We ran SCAN on Hg2Cd2S3Se [Pmm2, No. 25] and found that its hole conductivity effective mass (directional harmonic mean) is 0.119 m_0 and its optical transition energy (median) is 4.011 eV.

When Hg2Zn3S5 [R3m, No. 160] is calculated with DFT (PBEsol), the hole conductivity effective mass (directional harmonic mean) is 0.250 m_0.

We ran r²SCAN+rVV10 on AlB2N3 [C2/m, No. 12] (at 1.5 gigapascals) (remark: doubtful) and found that its hole conductivity effective mass (directional harmonic mean) is 1.021 m_0.

We ran DFT (PBEsol) on AlHfTaO6 [P42nm, No. 102] (fixed AlGeTaO6 cell) and found that its hole conductivity effective mass (directional harmonic mean) is 1.842 m_0.

We ran DFT (PBEsol) on Sr2TiPbO6 [R3, No. 146] (fixed Sr2ZrPbO6 cell) and found that its hole conductivity effective mass (directional harmonic mean) is 2.258 m_0.

When CH2ClI [Pna21, No. 33] ((001) in-plane biaxial strain of +0.5%) is calculated with rVV10, the hole conductivity effective mass (directional harmonic mean) is 2.734 m_0, the strain-induced change in total energy is 0.042 meV atom⁻¹ and the mean in-plane stress σ_∥ (positive = tensile) is 0.074 GPa.

We ran DFT (PBEsol) on PbZnSeTe [Cc] and found that its hole conductivity effective mass (directional harmonic mean) is 0.385 m_0.

When MgYNO [Pca21, No. 29] (fixed MgLaNO cell) is calculated with OFR2 (remark: doubtful), the hole conductivity effective mass (directional harmonic mean) is 0.809 m_0.

We ran DFT (r2SCAN) on SrCaTiO4 [Cmcm, No. 63] (fixed SrCaGeO4 cell) (remark: doubtful) and found that its hole conductivity effective mass (directional harmonic mean) is 1.386 m_0.

When C10H14O4Pt [P-1, No. 2] (at 1.5 gigapascals) is calculated with DFT (LDA) (remark: doubtful), the hole conductivity effective mass (directional harmonic mean) is 1.587 m_0.

We ran mBEEF on SrMg2Bi2O8 [R-3, No. 148] and found that its hole conductivity effective mass (directional harmonic mean) is 2.974 m_0.

When Ca3YNP2 [Immm, No. 71] (+0.75% uniaxial deformation along [001]) is calculated with DFT (PBEsol), the hole conductivity effective mass (directional harmonic mean) is 0.256 m_0, the strain-induced change in total energy is 0.465 meV atom⁻¹ and the uniaxial stress (tension positive) is 0.988 GPa.

We ran DFT (PBEsol) on Lu3ScO6 [R-3, No. 148] and found that its hole conductivity effective mass (directional harmonic mean) is 1.526 m_0.

When C5H8NO3PS [P21/c, No. 14] (at 3 gigapascals) is calculated with r²SCAN+D3(BJ) (remark: doubtful: two programs disagree under rVV10), the hole conductivity effective mass (directional harmonic mean) is 3.649 m_0.

We ran r²SCAN+D3(BJ) on C6Br4O6Ru2 [C2/m, No. 12] ([100]–[010] shear strain: +2.4%) (remark: doubtful) and found that its hole conductivity effective mass (directional harmonic mean) is 5.363 m_0.

We ran rSCAN on Cs4RbAuO2Se [P4/mmm, No. 123] (remark: doubtful) and found that its hole conductivity effective mass (directional harmonic mean) is 1.793 m_0.

When SO2 [Aea2, No. 41] (at 1.5 gigapascals) is calculated with rev-vdW-DF2, the hole conductivity effective mass (directional harmonic mean) is 1.704 m_0.

When C10H10O4Se2 [P-1, No. 2] is calculated with MVS, the hole conductivity effective mass (directional harmonic mean) is 1.499 m_0.

When CdPb4Te5 [I4/mmm, No. 139] is calculated with DFT (PBEsol) (remark: doubtful: the gap is so narrow that the bands may be inverted), the hole conductivity effective mass (directional harmonic mean) is 0.145 m_0.

We ran SCAN on LaLiCdAs2 [P3m1] (+1.5% biaxial strain in the (0001) plane, other dimensions held) and found that its hole conductivity effective mass (directional harmonic mean) is 0.254 m_0.

When BeMg3S2Se2 [R3m] (-1.5% biaxial strain in the (10-10) plane) is calculated with DFT (PBEsol), the hole conductivity effective mass (directional harmonic mean) is 0.578 m_0, the strain-induced change in total energy is 2.708 meV atom⁻¹ and the mean in-plane stress σ_∥ (positive = tensile) is -1.269 GPa.

We ran optB88-vdW on Cu2GaAlO4 [P-3m1, No. 164] ((0001) in-plane biaxial strain of +0.8%) (remark: doubtful) and found that its hole conductivity effective mass (directional harmonic mean) is 4.135 m_0.

When CH6N4O4 [P21/c] (at 8 GPa) is calculated with r²SCAN+D3(BJ), the hole conductivity effective mass (directional harmonic mean) is 2.137 m_0.

When Ga5AlP2As4 [Pmm2] (+5.4% shear strain between [010] and [001]) is calculated with SCAN, the hole conductivity effective mass (directional harmonic mean) is 0.180 m_0, the strain-induced change in total energy is 12.47 meV atom⁻¹ and the shearing stress (τ) is 3.363 GPa.